First-principles data

Within RPBE, the (11-20) surface of Pd2PtSn3 (space group P63/mcm) is found to have a RPBE adsorption energy of C of 4.18 eV, a ΔE_CH3* (RPBE) of 0.77 eV and an E_ads(C) − E_ads(CH3) (RPBE) of 3.41 eV.

Within RPBE, the (001) surface of GdZrSb (space group I4/mmm) is found to have a RPBE adsorption energy of C of 3.43 eV.

Within RPBE, the (10-12) surface of ThRhP (space group P63/mmc) is found to have a RPBE adsorption energy of C of 2.52 eV.

Within RPBE, the (001) surface of GeIr2Si (space group P21/m) is found to have a RPBE adsorption energy of C of 2.99 eV, a ΔE_CH3* (RPBE) of 0.40 eV and an E_ads(C) − E_ads(CH3) (RPBE) of 2.58 eV.

Within RPBE, the (111) surface of NiCu2Zn (space group P4/mmm) is found to have a RPBE adsorption energy of C of 3.39 eV, a ΔE_CH3* (RPBE) of 0.99 eV and an E_ads(C) − E_ads(CH3) (RPBE) of 2.41 eV.

The (010) surface of AsPdSe (space group Pca21) was studied in RPBE, where its RPBE adsorption energy of C equals 4.55 eV, its ΔE_CH3* (RPBE) equals 1.30 eV and its E_ads(C) − E_ads(CH3) (RPBE) equals 3.25 eV.

The (001) surface of AcBi2Pd (space group P4/nmm) was studied in RPBE, where its RPBE adsorption energy of C equals 4.08 eV, its ΔE_CH3* (RPBE) equals 1.13 eV and its E_ads(C) − E_ads(CH3) (RPBE) equals 2.96 eV.

Within RPBE, the (10-12) surface of YCuPb (space group P63mc) is found to have a RPBE adsorption energy of C of 2.26 eV.

Within RPBE, the (10-12) surface of CuSnY (space group P63mc) is found to have a RPBE adsorption energy of C of 2.28 eV.

Within RPBE, the (010) surface of trinickel boride (Ni3B) (space group Pnma) is found to have a RPBE adsorption energy of C of 2.09 eV, a RPBE adsorption energy of O of -0.29 eV and a RPBE adsorption energy of C relative to that of O of 2.38 eV.

The (121) surface of Cu4Er3Si4 (space group Immm) was studied in RPBE, where its RPBE adsorption energy of C equals 2.49 eV.

The (001) surface of LaFe2P2 (space group I4/mmm) was studied in RPBE, where its RPBE adsorption energy of C equals 2.62 eV, its RPBE adsorption energy of O equals -1.66 eV and its RPBE adsorption energy of C relative to that of O equals 4.28 eV.

Within RPBE, the (110) surface of NiRh2Sb3Te3 (space group Pmn21) is found to have a RPBE adsorption energy of C of 4.30 eV, a ΔE_CH3* (RPBE) of 0.76 eV and an E_ads(C) − E_ads(CH3) (RPBE) of 3.54 eV.

Within RPBE, the (001) surface of Co2LuTl (space group Pmma) is found to have a RPBE adsorption energy of C of 3.20 eV, a ΔE_CH3* (RPBE) of 0.81 eV and an E_ads(C) − E_ads(CH3) (RPBE) of 2.39 eV.

Within RPBE, the (101) surface of Cu3GdPd2 (space group Imm2) is found to have a RPBE adsorption energy of C of 3.11 eV.